DFT results

ordered In0.4Ga0.4Al0.2As0.4P0.6 [Cm] | r2SCAN | mean distance from P to its 4 nearest neighbours: 2.451 Å | mean distance from As to its 4 nearest neighbours: 2.517 Å
Ta4NiPd5 [Cmmm] | PBEsol | energy of formation: -0.31 eV/atom